Computed values

SiBr2Cl(ads) → SiBrCl(ads) + Br(ads) on Si-terminated tetragonal MoSi2(112) by optB88-vdW//rev-vdW-DF2 (remark: not checked against measurements) => energy of reaction with all species adsorbed separately -0.32 eV